Simulation summary

| Formula | System | Theory | Remark | Result |
|---|---|---|---|---|
| boundary diffusion of N along the Σ5 (001) TGB in face-centered cubic Rh | - | r²SCAN | this method missed its lab check | nitrogen interstitial migration energy in the [310] direction 1.18 eV; nitrogen interstitial migration energy in the [-130] direction 1.03 eV |
| O_i near the m-HfO2(001)/a-SiO2 interface | 5.5 Å from interface 1 in a-SiO2, bonded to 1 O for q = +2 and to 2 Si for q = -2 | HSE06 | one site in one model; its depth differs with its charge; this method missed its lab check | isotropic 17O hyperfine parameter at the most spin-polarized atom in charge state +1 -45.5 MHz |
| B4 zinc monoxide | complex of a silver-for-zinc substitution and a nitrogen-for-oxygen substitution (AgZn–NO), ground-state configuration in each charge state | DD-r2SCAN | not checked against measurements | defect relaxation volume for q = 0 8.0 Å3; strain derivative of the formation energy in charge state 0 under tensile biaxial strain in the (001) plane -100 meV/%; minimum ∂E_form/∂ε over orientations, uniaxial tension along [100] with lateral relaxation, charge state 0 -46 meV/%; maximum ∂E_form/∂ε over orientations, uniaxial tension along [100] with lateral relaxation, charge state 0 -18 meV/% |
| α-cristobalite SiO2(101) with a single-silanol density of 4.9 nm⁻² | band of the O-H stretch of hydrogen-bonded OH bonded to Hf and Si (one mode per cell) at the reacting site after the step Hf-O-H* + InMe3 → Hf-O-InMe2* + CH4 (earlier: HfCl4 binds at O-H and loses Cl as HCl, then H2O replaces the grafted group's Cl with OH, releasing HCl (three times)), 1.6 nm² surface cell | GGA-PBEsol | such values missed their lab check in r2SCAN+rVV10; noisy force constants; the product may have lower forms | harm. freq. 3293 cm^-1 |
| amorphous In-Ga oxide (In:Ga = 1:2) | O atom (bonded to 1 In and 2 Ga; 3.68 Å from the defect) at interstitial H (charge -1; as H on metal; nearest metals Ga at 1.8 Å, In at 2.0 Å, In at 2.7 Å, Ga at 3.2 Å and In at 3.4 Å) | r²SCAN | such values missed their lab check; a learned potential made the glass; usually not the lowest form at this charge | C_Q(¹⁷O) 5.59 MHz; ηQ 0.12 |
| HfF4(100) with a single HfF4 unit added | added Hf atom (originally bonded to 6 F) carrying 3 HCOO (the surface has 3 F fewer), 1.52 nm² supercell | r2SCAN+rVV10 | - | Bader charge of the Hf atom 2.87 e; net Bader charge of all ligands -1.97 e; outward shift of the Hf atom 0.24 Å; length of the shortest bond between Hf and a surface atom 2.04 Å; residual coordination number of the Hf atom to the surface 3 |
| pristine monoclinic ZrO2(-111) | surface O atom (bonded to 2 Zr, and to Ta of the adsorbate; 0.1 Å above the adsorbate-free surface's top heavy atom) beside intact adsorbed Ta(NMe2)5, coverage 0.75 × 10¹⁴ cm⁻² | PBEsol ΔSCF on r2SCAN+rVV10 geometries | its lab check passed, but had no case like this; partly dissociated, with a bond stretched by over 18% | O 1s BE (vs. E_vac of the adsorbate-free surface, one-point calibration to experiment) 535.13 eV; O 1s chemical shift referenced to the substrate's own O 1s line -0.21 eV |
| clean (10-10) surface of AlN | B atom (bonded to 3 F, and to N of the surface) of intact adsorbed BF3, coverage 1.08 × 10¹⁴ cm⁻² | r2SCAN ΔSCF on r2SCAN+rVV10 geometries | not checked against measurements; at best metastable, as a reacted form is lower; a bond of the surface opens | B 1s core-level shift with respect to B bound to 3 F atoms in gaseous BF3 -3.74 eV; B 1s BE shift, initial-state part (reference: B bonded to 3 F in gas-phase BF3) -0.78 eV; final-state component ΔE_final of the B 1s shift from B bonded to 3 F in BF3 gas -2.96 eV |
| O vacancy with added S near the amorphous SiO2/amorphous InGaZnO4 interface | in the amorphous InGaZnO4, 0.7 Å away from interface 2 | HSE06 | one site in one model; the glass itself may hold the carrier; this method missed its lab check | trap energy ET − EV for the +2/0 transition, with respect to the a-InGaZnO4 valence band 1.89 eV |
| gaseous Ag(CO) | name: carbonylsilver | G0W0@ωB97X-D3(BJ)//ωB97X-D3(BJ) | not checked against measurements | binding energy of the occupied level numbered 7 from the HOMO, degenerate sets counted once 35.7 eV |
| Si(111), with one H on each top Si atom, then modified (added H: 5.2 per nm²) | recoil ejection of H from the surface, kick along the outward normal to the H atom, which has 1 H-Si bond to the surface and is outermost, 1.15 nm² cell at 0 K, one trajectory after a recoil of 4.29 eV | r2SCAN molecular dynamics | - | H rise (t = 1.92 fs) 0.54 Å; H rise (t = 4.08 fs) 1.06 Å; H rise (t = 6.82 fs) 1.56 Å; H rise (t = 11.21 fs) 2.05 Å; H rise (t = 20.06 fs) 2.52 Å |
| thermal ALD of TaSi2 on Si-terminated TaSi2(10-12) from TaH3Cp2, then Si2H6 | doses: 10 Pa for 2 s then 100 Pa for 10 s, with 5 s purges | a mean-field microkinetic model on r2SCAN+rVV10//rev-vdW-DF2 (worse than guessing on published processes) | this model missed its lab check; the model has no sink for the precursor's carbon, so any that stays limits growth; saturation is unsure, as dense layers rebuild the surface; no growth of TaSi2, with solid SiC favoured; that may be false, as this functional puts deposition too far uphill | net GPC (Si, 400 °C) 0.00 atoms/nm²; net GPC (Ta, 400 °C) 0.00 atoms/nm² |
| surface reaction SiH4_ads → SiH3_ads + H_ads on Ru(0001) with 6.9 × 10¹⁴ cm⁻² of preadsorbed Cl | supercell area of 1.02 nm² | r2SCAN+rVV10//rev-vdW-DF2 | the same calculation in rev-vdW-DF2 missed its lab check on clean surfaces' barriers; it may split as it lands | activation barrier relative to the adsorbed reactant 0.17 eV |
| adsorbed CH3CH2CH2CH2 on Ir(100) | - | rev-vdW-DF2 | - | minimum bond length from adsorbed-species carbon to surface iridium 2.13 Å; C–C bond length in the adsorbate 1.52 Å; intramolecular C–H bond length of the adsorbed species 1.15 Å |
| an O vacancy near the interface of Al2O3 on Ge(001) | 6.0 Å into the amorphous Al2O3 from interface 2, the lower (001) face of Ge against Al2O3, at a site bonded to 3 Al | HISS | one site in one model; includes a wider rearrangement of the stack; not converged with the cell's size; a lower structure may be missing; the same calculation in HSE06 missed its lab check | effective Hubbard correlation energy U of the defect at charge +1 0.73 eV |
| clean Ni(111) slab | etch step CH3Cl(g) → CH3 (on 3 Ni) + Cl (on 3 Ni) (CH3Cl breaking its C-Cl bond), 0.83 nm² supercell | RPBE//r2SCAN+rVV10 | not checked against measurements | energy barrier from the adsorbed state 0.62 eV; TS energy relative to separated reactants 0.80 eV; reverse barrier 1.62 eV; effective activation energy Ea,eff (largest uphill climb from any state to a later one) 0.80 eV |